First-principles data

formula & space group & system & theory & remark & result \\
\hline
greenockite (cadmium sulfide) & - & Ag_Cd, under the most favorable growth conditions for the defect & r2SCAN+rVV10 with HSE06 band edges & further charges may be stable & formation energy with Fermi level at valence band top (charge +3) 1.75 eV; formation energy with Fermi level at valence band top (charge +2) 1.31 eV; formation energy with Fermi level at valence band top (charge +1) 1.31 eV; formation energy with Fermi level at valence band top (charge 0) 0.89 eV; formation energy with Fermi level at valence band top (charge -1) 1.80 eV \\
KCdGeAs₂(100) surface & P1̄ & outermost layer K, subsurface K and 2 As, from the bulk band edges & r2SCAN+rVV10 & - & ionization energy 2.8 eV \\
Sr4Mg3Ag & P4/mmm & - & r²SCAN & - & formation energy -0.1 eV per atom \\
yttrium scandate & Ibca & self-trapped hole (STH) & r²SCAN & - & trapping energy 0.61 eV; level above valence band 1.72 eV; distortion energy 1.11 eV \\
MgCdTeSe & R3m & Co_Mg & r2SCAN+rVV10 with HSE06 band edges & - & unpaired electrons (charge 0) 3; unpaired electrons (charge -1) 2 \\
Ga₄Sb₃As(210) surface & P4̄3m & outermost layer Ga, subsurface 2 Sb, from the bulk band edges & HSE & - & ionization energy 4.7 eV \\
Ba₂Sr₃As₄ & P2₁/c & C_As, 4e site (0.0, 0.11, 0.61) & r2SCAN+rVV10 with HSE06 band edges & - & emission width at 300 K (hole capture at charge -1) 0.30 eV \\
Sr₂CaN & Immm & - & r2SCAN+rVV10 & - & magnetic moment 0.1 μB per atom \\
ZrMn₄Al(111) surface & F4̄3m & outermost layer 3 Mn, subsurface Zr & r²SCAN & - & work function 4.4 eV \\
Co4GaAl3 & Pmmm & (001) surface, ending in CoAl over CoAl and CoAl & r²SCAN & - & work function 5.0 eV \\
La₄GeSb₂Se(001) surface & P2/m & outermost layer a half-occupied layer of GeSe, subsurface 2 La & r2SCAN+rVV10 & - & work function 4.4 eV \\
CaCuIn₂(001) surface & Cmcm & outermost layer In, subsurface CaCu & r²SCAN & - & outer atoms move out from slab middle (In) 0.05 Å \\
gallium nitride & - & nearest-neighbor Ge_Ga–v_Ga pair & HSE & - & net spin moment (charge 0) 2 μB; net spin moment (charge -1) 1 μB; net spin moment (charge -2) 0 μB \\
Ru₂Ge₃(001) surface & P4̄c2 & outermost layer a half-occupied layer of Ru, subsurface 2 Ge, from the bulk band edges & r²SCAN & - & ionization energy 4.1 eV \\
Li₄SrP₂ & R3̄m & S_P & HSE & - & transition level above valence band (+1/0) 1.62 eV; transition level below conduction band (+1/0) 0.03 eV \\
sodium hydrogen selenate(102̄) surface & P2₁/c & outermost layer a half-occupied layer of O, subsurface H, from the bulk band edges & HSE & - & electron affinity 3.5 eV \\